First-principles data

PET-OMat-S (machine-learned potential) predicts that Fe4ZnGa3 [R-3m] has a formation energy per atom of 0.01 eV per atom.